Computed values

Crystal, Space group, Case, Method, Remark, Result
MgCd2ZnSe4, P-42m, "neutral Se vacancy, 32-atom cell", DFT-LDA, -, computed width of the largest electronic gap close to EF 1.433 eV; computed gap between the highest occupied and lowest unoccupied levels 1.433 eV
SbU (001) surface, Fm-3m, film 15.2 angstroms in thickness, DFT (PBEsol), doubtful, E_surf 0.8 J/m^2
AgNbS3, Cmcm, -, DFT (PBEsol), -, electronic density of states near the Fermi level (within about 0.4 eV) 0.115 states/eV per atom
S2Sc3Se, Immm, -, r2SCAN meta-GGA, -, atomic volume 19 Å³/atom
Al3Ti, -, "(111)-cut slab, around 11 angstroms thick, outermost aluminum swapped out for iridium", HSE06 hybrid DFT, -, work function 4.3 eV
AlB5Ga2N8, R3m, "C_N (site 6 of 8), with 3.12% carbon", r2SCAN meta-GGA, -, lattice constant a 2.791 angstrom; lattice parameter c 55.45 angstrom; mean distance between the dopant and the closest atom 1.540 angstrom; lattice volume change on a per-atom basis 0.207 %
NiRuSc2 (110) surface, P4/mmm, film 13.5 angstroms in thickness, DFT-LDA, -, work function 4.2 eV
Al5TaTi4 (110) surface, P4/mmm, film 7.9 angstroms in thickness, EAM (force field), -, E_surf 1.1 J/m^2
BGa2P3 (11-20) surface, P3m1, film 7.3 angstroms in thickness, DFT (PBEsol), -, computed VBM–CBM gap 0.9 eV
BaCaGa2Pt2, P-3m1, "Hf_Ca, substituted fraction x = 1/4", r2SCAN+rVV10, doubtful: it includes the strain energy of another functional's geometry, substitutional energy -0.2 eV
Al4As3Ga2N3, P3m1, "neutral V_Ga (4-fold site), cell size N_atoms = 36", r2SCAN meta-GGA, -, largest displacement of a host atom 0.398 angstrom
AuMg4Pd3, R-3m, -, r2SCAN meta-GGA, -, atomic volume 16 Å³/atom
C3NSc8, R-3m, "neutral H_i, 48-atom cell, chemical potentials of the pure elements", r2SCAN+D3(BJ)-ATM, -, E_form -1.1 eV
Co5Ni6Pd, Cmmm, -, DFT (PBEsol), -, enthalpy of formation 0.0 eV per atom
InSTe, P2_1/c, -, DFT (PBEsol), -, bulk modulus B0 37 GPa
C5Ta2WZr2, C2/m, -, r2SCAN+SOC, doubtful: it includes the strain energy of another functional's geometry, enthalpy of formation -0.7 eV per atom